DFT results

compound; symmetry; case; theory; remark; result
amorphous-like RuO2 layer on Ru(0001) with 3.8 surface OH per nm² (modelling Ru's native oxide); -; "tetrakis(dimethylamido)hafnium adsorbed on a full inhibitor layer of (dimethylamino)trimethylsilane (bound by SiMe3(NMe2) + H* → SiC3H9* + C2H7N; 2.5 per nm²), less one molecule per cell,, A = 1.57 nm² per cell"; transition-state theory on optB88-vdW//r2SCAN+rVV10; "not checked against measurements; its electronic state is in doubt; one patch of a glass that a learned potential made; with estimated vibrations"; "Arrhenius E_a for molecular desorption at 250 °C 1.14 eV; log10 k_des (k_des in s⁻¹) for desorption of the intact molecule at 150 °C 5.5; log10 k_des (k_des in s⁻¹) for desorption of the intact molecule at 250 °C 8.1; log10 k_des (k_des in s⁻¹) for desorption of the intact molecule at 350 °C 9.9"
Ga-substituted Al0.75Sc0.25N in the layered hexagonal phase, kept flat, with Ga at 16.7% cation-site occupancy; -; epitaxially strained to the (0001) plane of the wurtzite phase at +2% biaxial strain, single Al28Sc12Ga8N48 SQS; DFT-PBEsol; not checked against measurements; "cell parameter a 3.297 Å; lattice parameter c 4.449 Å"
diamond cubic Si; #227; pair made of aluminum at a substitutional site and platinum at a substitutional site, charge 0, spin 1/2, about C1 symmetry, nucleus: Si with 1 Pt at 2.34 Å and 3 Si at 2.34 to 2.39 Å, 4.02 Å from the atom with the most spin; PBEsol on HSE06 geometries; the isotropic part lacks core polarization; "²⁹Si isotropic hyperfine coupling constant -21.2 MHz; ²⁹Si anisotropic HFCC A_aniso (A∥ = A_iso + 2A_aniso) -7.00 MHz"
amorphous SiO2 with 4.1 Si-CH3 per nm²; -; (dimethylamino)trimethylsilane adsorbed, 1.45 nm² cell; rev-vdW-DF2//r2SCAN+rVV10; "not checked against measurements; one patch of a glass that a learned potential made; the slab may have a lower form"; adsorption energy for molecular (undissociated) adsorption, negative if favourable -0.58 eV
amorphous In-Ga-Zn oxide (In:Ga:Zn = 1:3:6); -; O atom (bonded to 1 In, 1 Ga and 2 Zn at 1.85 to 2.20 Å), defect-free, quenched sample 2; LAK on r2SCAN geometries; "such values missed their lab check; a learned potential made the glass"; ¹⁷O quadrupole coupling constant (C_Q) -3.01 MHz
O_i in low-density a-InGaZnO4 (ρ = 5.53 g/cm³); -; at a site where it rests at charge 0 as a peroxide ion, with O bonded to Zn at 2.05 Å, Zn at 2.05 Å, Zn at 2.35 Å, and O bonded to Zn at 2.14 Å, In at 2.20 Å, In at 2.26 Å; DFT (r2SCAN); "a learned potential made the glass; not checked against measurements, and a related check on crystals missed; one site in one model"; (-2/0) defect level above the top of the valence band 0.57 eV
amorphous Si3N4, surface groups: 4.3 NH2/nm² + 4.3 NH/nm²; -; "reaction [C4H8O]* + Mo(PhEt)2 → [C4H8O]Mo(PhEt)* + PhEt (Mo(PhEt)2 = bis(ethylbenzene)molybdenum) at a full inhibitor layer of butanal (bound by butanal → C4H8O*; 0.9 per nm²), cell footprint 1.16 nm², gas pressure set to 10 Pa"; transition-state theory on HSE06-D3(BJ)//r2SCAN+rVV10; "not checked against measurements; crowded by its periodic images; from a constrained structure, not a true saddle; its edge-sharing tetrahedra may be unusually reactive; one patch of a glass that a learned potential made; the slab has a lower form; with estimated vibrations"; "log10 of the net turnover frequency in s⁻¹ at 150 °C, neglecting competing reactions -17.8; log10 of the net turnover frequency in s⁻¹ at 250 °C, neglecting competing reactions -14.9; log10 of the net turnover frequency in s⁻¹ at 350 °C, neglecting competing reactions -13.0"
chlorine interstitial (Cl_i) in amorphous Ga-Zn oxide with Ga:Zn = 1:1; -; at a site where it rests at charge -1 as a chloride ion, with Cl bonded to Zn at 2.26 Å, Zn at 2.38 Å, Ga at 2.67 Å, Fermi level at the conduction band minimum, against ½Cl2; HSE06 (relaxed in HSE06); "a learned potential made the glass; not checked against measurements; one site in one model"; charged-state formation energy (q = -1) -0.84 eV
gaseous InH2(AsH3); -; name: (arsine)dihydridoindium; ωB97X-D3(BJ); -; "zero point energy (ZPE) 0.957 eV; smallest harmonic wavenumber 99 1/cm; highest vibrational frequency in the harmonic approximation 2330 1/cm"
amorphous mixed oxide of indium, gallium and zinc in the atomic proportions 3:2:1; -; "In atom (neighbours O at 2.09, 2.18, 2.19, 2.25, 2.30 and 2.37 Å; nearest metal Ga at 3.03 Å; 3.36 Å from the defect) at an O vacancy (charge +1; the missing O was bonded to 1 In, 1 Ga and 1 Zn; nearest metals In at 2.2 Å, Ga at 2.5 Å, Zn at 2.6 Å, Zn at 2.7 Å and In at 3.4 Å)"; LAK on r2SCAN geometries; "not checked against measurements; a learned potential made the glass; it may ionize in a larger cell; the isotropic part lacks core polarization; this form is never the stable one in HSE06"; "isotropic part of the ¹¹⁵In hyperfine tensor 218 MHz; ¹¹⁵In hyperfine coupling tensor principal component (smallest in magnitude) 217 MHz; ¹¹⁵In A-tensor principal value (middle by absolute value) 218 MHz; ¹¹⁵In hyperfine interaction along the principal axis of strongest coupling 220 MHz"
amorphous oxide of Ga and Zn in the atomic ratio 1:2; -; "O atom (bonded to 2 Ga and 2 Zn; 3.55 Å from the defect) at an O vacancy (charge +2; the missing O was bonded to 1 Ga and 3 Zn; nearest metals Ga at 2.1 Å, Zn at 2.2 Å, Zn at 2.4 Å, Zn at 3.1 Å and Zn at 3.1 Å)"; HSE06 on r2SCAN geometries; "such values missed their lab check; a learned potential made the glass"; ¹⁷O quadrupole coupling constant (C_Q) -2.19 MHz
an isolated pair of neutral Ga and Kr atoms; -; lowest electronic state found, relative to the separate atoms; scalar-relativistic CCSD(T); not checked against measurements; "E_int at R = 0.8 Å 329.8 eV; E_int at R = 0.9 Å 201.7 eV; E_int at R = 1 Å 129.6 eV; E_int at R = 1.1 Å 86.20 eV; E_int at R = 1.2 Å 58.43 eV; E_int at R = 1.3 Å 40.00 eV"
Ir(111) with a quarter monolayer of O adsorbed at fcc hollows in a (2×2) pattern; -; C atom (bonded to H and 2 C, and to Ir of the surface) of intact adsorbed hexafluoroacetylacetone (enol), adsorbed at a surface density of 0.98 × 10¹⁴ per cm²; r2SCAN ΔSCF on r2SCAN+rVV10 geometries; "its lab check passed, but had no case like this; a bond of the surface opens"; C 1s core-level binding energy relative to E_F (calibrated against one experimental peak) 283.99 eV
isolated neutral V–Xe atom pair; -; lowest state found, E_int/V_nn, with V_nn the nuclear repulsion energy; scalar-relativistic r2SCAN; "not checked against measurements; r2SCAN's free V atom has a configuration that isn't the lowest in CCSD(T)"; "screening function at r = 1.6 Å 0.00166; screening function at r = 1.8 Å 0.000878; screening function at r = 2 Å 0.000443; screening function at r = 2.2 Å 0.000210; screening function at r = 2.4 Å 9.1e-05; screening function at r = 2.6 Å 3.39e-05"
rutile SnO2; #136; hafnium at the tin position, charge 0, atom: O with 2 Sn at 2.05 to 2.07 Å and 1 Hf at 2.08 Å, 2.1 Å from the defect; PBEsol ΔSCF on r2SCAN geometries; such values missed their lab check; ΔBE(O 1s) vs. defect-free bulk -0.13 eV
the gas-phase abstraction SiHCl3 + H → SiCl3 + H2; -; -; transition-state theory with Eckart tunneling on ωB97M-V//ωB97X-D3(BJ); -; "log10(k_∞/k_coll) at 100 °C -4.0; log10(k_∞/k_coll) at 200 °C -3.6; log10(k_∞/k_coll) at 300 °C -3.2; log10(k_∞/k_coll) at 400 °C -3.0"
freestanding (-111)-oriented monoclinic ZrO2 (P21/c) thin film with a thickness of 6 cation layers; -; bare, doped with 1 Ge for Zr per 44 Å² cell, dopants in the middle layers; r2SCAN+rVV10; "not checked against measurements; the k-mesh can miss a band edge"; "ionisation energy I (mean of top and bottom faces) 6.82 eV; electron affinity referenced to the mean vacuum level of the two surfaces 3.08 eV; computed electronic band gap (counting any surface states) 3.74 eV"
amorphous mixed oxide of indium, gallium and zinc in the atomic proportions 4:1:1; -; O atom (bonded to 3 In and 1 Zn at 1.92 to 2.24 Å), quenched sample no. 4, free of defects; LAK on r2SCAN geometries; "such values missed their lab check; a learned potential made the glass"; ¹⁷O quadrupole coupling constant (C_Q) 2.43 MHz
H interstitial at the SiO2/Si0.75Ge0.25(001) interface (Si0.75Ge0.25 strained to Si); -; z = 8.3 Å into Si0.75Ge0.25 from interface 1, at charge +1 1 Ge and 1 Si neighbours, at charge -1 1 Si neighbours; hybrid DFT (HSE06); "one site in one model; this method missed its lab check; includes rebonding"; total mass-weighted displacement, +1/-1 6.6 amu^½ Å
gaseous ZrCl3(StBu)⁻; -; doublet, anion of: (tert-butanethiolato)trichlorozirconium; ωB97X-D3(BJ); -; zero point energy (ZPE) 3.461 eV
L21 ScPt2In; -; structure optimized with r2SCAN; DFT-PBEsol; the lattice has imaginary phonons at 295 K in one or more functionals; average Fermi velocity 7.63 ×10⁵ m/s
Σ53 (6-41)[11-2] symmetric tilt grain boundary in bcc Ta; -; -; DFT (r2SCAN); may depend on the cell's size; radius of the largest empty sphere, measured to the nearest atom center 2.17 Å
MoSi2; -; step along [1-10] on the (110) surface, C11b structure, unreconstructed, one layer high, from the vicinal (2 2 -1) surface with terraces 15.6 Å wide, third lowest-energy edge termination in PBEsol at midway chemical potentials, whose least coordinated atom is Mo with 5 neighbours, with 1 fewer Si atom per period than the crystal and its terraces would have, for the Mo atom with 5 neighbours within 3.13 Å; DFT-PBEsol; -; "atomic shift from the bulk-truncated position perpendicular to the vicinal plane (positive toward the vacuum) -0.12 Å; average relative bond-length change Δd/d_bulk -3.9 %; centre of gravity of the occupied d states referenced to the Fermi energy -1.92 eV"
4H-SiC (P63mc) with P on 2.78% of the Si sites (1.3×10²¹ cm⁻³); -; periodic array of neutral dopants, site beside 4 C (quasi-cubic), at the undoped r2SCAN lattice, site symmetry 3m, no spin-orbit coupling; DFT (r2SCAN); "not checked against measurements; another form is close in energy, and other methods may prefer it"; "zone-folding-corrected Fermi velocity ratio v_F(doped)/v_F(undoped band) 0.98; spectral weight of the unfolded band at the Fermi surface 94 %; P-derived fraction of the band at the Fermi level E_F 5.4 %; band weight on replaced host atom (undoped, at FS) 1.9 %"
substitutional B on the Ta site 3.3 Å below the N-terminated ε-TaN(10-11) surface; -; B moves off-site on relaxation; BEEF-vdW on rescaled rev-vdW-DF2 geometries; the same calculation in rev-vdW-DF2 missed its lab check on pure metals; formation energy of substitutional B at the Ta site relative to BH3(g) − 3/2 H2(g) and Ta(s) 2.68 eV
monoclinic HfO2(001) film on an amorphous SiO2 substrate; -; "Si atom (bonded to 4 O at 1.61 to 1.64 Å; 0.6 Å into the amorphous SiO2 from the interface) in a stack"; PBEsol ΔSCF on HSE06 geometries; "atoms' shifts narrowly missed their lab check; one small model of the interface; the frozen core made Si's shifts 12% too large in test molecules"; "core-level shift (CLS) of Si 2p from its mean binding energy at interior sites of the amorphous SiO2 -0.59 eV; ΔE_B(Si 2p, initial state) relative to the amorphous SiO2 interior mean -0.03 eV; screening contribution to the Si 2p binding energy shift relative to the average in the amorphous SiO2 interior -0.56 eV"
YAl3N4; #8; molybdenum at the yttrium position, ordered alloy, elemental reference states for all atomic chemical potentials; rev-vdW-DF2 with HSE06 band edges; not checked against measurements; "defect formation enthalpy with the Fermi energy at midgap 2.12 eV; most stable charge state with the Fermi level at midgap 2 e"
Si-O scission by HF2⁻ (aqueous, HSQ cluster model SiH(OH)2-OSiH3); -; 3 extra explicit H2O, [etchant] = 1 M, associative pathway; ωB97M-V/SMD//B3LYP-D4; this method missed its lab check; "gas-phase electronic contribution to the activation free energy at 25 °C -94.6 kJ/mol; continuum solvation contribution to the Gibbs energy of activation at 25 °C 64.2 kJ/mol; ΔZPE term of the free-energy barrier ΔG‡ at 25 °C 12.5 kJ/mol; thermal enthalpy contribution to ΔG‡ at 25 °C -1.7 kJ/mol; entropic barrier −TΔS‡ at 25 °C 55.7 kJ/mol"
GeSi3; #115; phosphorus interstitial, ordered alloy; DD-RSH-CAM; "a lower state may be missing; a charge may not be stable; this method missed its lab check on levels"; "E_ZPL (electron capture, initial charge +1) 0.45 eV; Franck–Condon relaxation energy on electron trapping by the +1 charge state 0.12 eV; average phonon energy for electron capture in charge state +1 26 meV; classical energy barrier to non-radiative electron capture by the defect in charge state +1 0.22 eV; PL band maximum ħω_max for radiative capture of a CBM electron in charge state +1 0.33 eV; emission FWHM at 300 K for electron capture in charge state +1 0.20 eV"
amorphous HfO2 with 6.7 OH per nm²; -; "reaction Hf(NMe2)4 → HfC8H24N4(H)* (in which the surface's O-H bond parts, with what it took from the surface in brackets; Hf(NMe2)4 = tetrakis(dimethylamido)hafnium) at a full inhibitor layer of pyrrole (bound by pyrrole + OH* → C4H4N* + H2O; 3.3 per nm²), less one molecule per cell,, 1.19 nm² cell"; ωB97M-V//r2SCAN+rVV10; "not checked against measurements; from a constrained structure, not a true saddle; one patch of a glass that a learned potential made"; "transition-state energy relative to the separated reactants -1.49 eV; transition-state energy difference between the inhibited and uninhibited surfaces (inhibited − uninhibited, each at its best site) 1.15 eV"
HfZrO4; #7; oxygen divacancy, chemically ordered alloy, most stable configuration at every charge state; hybrid DFT (HSE06); "the pair may not be bound; not checked against measurements"; "formation enthalpy change ΔH_f of the defect (q = +4, E_F = E_VBM) at -1.5% hydrostatic volumetric strain -16 meV; formation enthalpy change ΔH_f of the defect (q = +4, E_F = E_VBM) at +1.5% hydrostatic volumetric strain -11 meV; formation enthalpy change of the defect in charge state +4 with -2% equibiaxial strain in the (001) plane, Fermi energy at the valence-band edge -129 meV; formation enthalpy change of the defect in charge state +4 with +2% equibiaxial strain in the (001) plane, Fermi energy at the valence-band edge -6 meV; change in defect formation energy at -1% strain under uniaxial stress along [100], charge state +4, Fermi level at the VBM -30 meV; change in defect formation energy at +1% strain under uniaxial stress along [100], charge state +4, Fermi level at the VBM 17 meV"
(0001)-oriented α-Al2O3 with 7.3 HCl/nm² adsorbed on a previously adsorbate-free surface; -; removal of one surface atom as AlCl3(g), surface area of 1.37 nm² per cell; rev-vdW-DF2//r2SCAN+rVV10; "not checked against measurements; a rebuilt layer, which a real surface needn't reach; an upper bound"; energy of removal at the most favourable site found, using surface ligands where any are needed 1.06 eV